Simulation summary

compound	case	theory	remark	result
tetragonal (P42/nmc) phase of ZrO2 doped with Mg on 3.12% of cation sites, with 1.56% of the O sites vacant for charge compensation	in-plane cell vectors of the polar phase's (001) plane scaled by -3% biaxial strain, own orientation of lowest energy, one special quasi-random Zr31MgO63 cell	PBEsol	the same calculation in r2SCAN+rVV10 missed its lab check	⟨ε^S⟩, static relative permittivity 39.7; out-of-plane static dielectric constant at fixed strain, with the fourfold axis along the film normal 20.0; minimum principal value of the static relative permittivity tensor at fixed strain 20.0; intermediate principal low-frequency dielectric constant at constant strain, ionic plus electronic 45.3; maximum principal value of the clamped static dielectric tensor (constant strain) 53.8
Pca2₁ Hf0.5Zr0.5O2 with 6.25% Ce on the cation sites	0 GPa, Hf15Zr15Ce2O64 quasirandom supercell, single configuration	PBEsol	-	⟨ε^S⟩, static relative permittivity 25.5; static dielectric tensor component ε_11 at fixed strain, with 1 along the long axis a 22.3; static dielectric constant along b at fixed strain 27.8; κ along the polar axis c (static, fixed strain) 26.5
P21/c-Hf0.5Zr0.5O2	in-plane cell vectors of the polar phase's (001) plane scaled by -1% biaxial strain, own orientation of lowest energy, one special quasi-random Hf16Zr16O64 cell	PBEsol	not checked against measurements	⟨ε^S⟩, static relative permittivity 18.9; zero-frequency out-of-plane permittivity, strain-clamped, with the long axis along the film normal and an in-plane twofold axis 15.8; average high-frequency dielectric constant ε_∞ 5.16; minimum principal value of the static relative permittivity tensor at fixed strain 15.5; intermediate principal low-frequency dielectric constant at constant strain, ionic plus electronic 20.0; maximum principal value of the clamped static dielectric tensor (constant strain) 21.1
tetragonal (P42/nmc) Hf0.5Zr0.5O2 with Si on 6.25% of the cation sites	clamped to the polar phase's (001) plane at +1% biaxial strain, in its own lowest orientation, one quasi-random Hf15Zr15Si2O64 cell	r2SCAN+rVV10	this method missed its lab check; the tetragonal cell is distorted, and is tetragonal only on average; linear only in small fields	⟨ε^S⟩, static relative permittivity 30.6; static κ normal to the film at fixed strain, in-plane fourfold axis 36.3; minimum principal value of the static relative permittivity tensor at fixed strain 19.3; intermediate principal low-frequency dielectric constant at constant strain, ionic plus electronic 28.9; maximum principal value of the clamped static dielectric tensor (constant strain) 43.7
Bi-doped m-Hf0.5Zr0.5O2 (P21/c), 18.8 cat% Bi, with 4.69% compensating O vacancies	0 GPa, Hf13Zr13Bi6O61 quasirandom supercell, single configuration	r²SCAN	-	⟨ε^S⟩, static relative permittivity 21.7; minimum principal value of the static relative permittivity tensor at fixed strain 18.8; intermediate principal low-frequency dielectric constant at constant strain, ionic plus electronic 21.7; maximum principal value of the clamped static dielectric tensor (constant strain) 24.6
rutile TiO2/SnO2 (101) superlattice	alternating 2 and 1 cation planes, relaxed to zero stress, space group P21/c, ideal rutile axes, single-domain response at constant strain and 0 K	LDA	the same calculation in r2SCAN+rVV10 missed its lab check; the rutile cell can't hold a distortion that may lower it; undoped rutile TiO2 comes out much too soft	mean zero-frequency dielectric permittivity ε(0) 45.0; ε_⊥(ω = 0) normal to the layers 31.2; static k-value in the a direction 43.4; ε_b(0) 56.2; zero-frequency relative permittivity for E ∥ c 35.3
polar orthorhombic (Pca21) HfO2 with La on 3.12% of the cation sites and Ta on 3.12% of the cation sites	stress-free, one quasi-random Hf30LaTaO64 cell	r²SCAN	-	⟨ε^S⟩, static relative permittivity 22.7; static dielectric tensor component ε_11 at fixed strain, with 1 along the long axis a 19.9; static dielectric constant along b at fixed strain 24.9; κ along the polar axis c (static, fixed strain) 23.1
monoclinic (P21/c) HfO2 with Mg on 3.12% of the cation sites and compensating vacancies on 1.56% of the O sites	clamped to the polar phase's (001) plane at +3% biaxial strain, in its own lowest orientation, one quasi-random Hf31MgO63 cell	PBEsol	not checked against measurements	⟨ε^S⟩, static relative permittivity 18.4; clamped out-of-plane static permittivity, with the long and twofold axes both in the film plane 20.2; average high-frequency dielectric constant ε_∞ 4.86; minimum principal value of the static relative permittivity tensor at fixed strain 15.8; intermediate principal low-frequency dielectric constant at constant strain, ionic plus electronic 19.1; maximum principal value of the clamped static dielectric tensor (constant strain) 20.3